We ran r2SCAN-D4//rev-vdW-DF2 on solid Cr(C12H18)(CO)3 (C12H18 has SMILES Cc1c(C)c(C)c(C)c(C)c1C) (molecular solid, SG Pbca, 8 f.u./cell) (remark: the same calculation in rev-vdW-DF2 missed its lab check on differences between like compounds; melting and decomposition are ignored; this method overstates metal-organics' vapor pressures, on average over tenfold) and found that its common logarithm of the equilibrium vapor pressure in Pa at 25 °C is -3.2, its common logarithm of the equilibrium vapor pressure in Pa at 125 °C is 1.7, its common logarithm of the equilibrium vapor pressure in Pa at 175 °C is 3.3, its common logarithm of the equilibrium vapor pressure in Pa at 225 °C is 4.5 and its sublimation temperature at 1 Torr vapor pressure is 411 K. When solid C15H39N4SbSi3 (SMILES C[Si](C)(C)[N]1CCN2CC[N]([Si](C)(C)C)[Sb]1[N]([Si](C)(C)C)CC2) (molecular crystal, sp. gr. R-3, Z(primitive) = 2) is calculated with PBE0-D4//rev-vdW-DF2 (remark: the same calculation in rev-vdW-DF2 missed its lab check on differences between like compounds; melting and decomposition are ignored), the common logarithm of the equilibrium vapor pressure in Pa at 25 °C is -1.8, the common logarithm of the equilibrium vapor pressure in Pa at 100 °C is 2.2, the common logarithm of the equilibrium vapor pressure in Pa at 150 °C is 4.1, the common logarithm of the equilibrium vapor pressure in Pa at 200 °C is 5.5 and the sublimation temperature at 1 Torr vapor pressure is 372 K.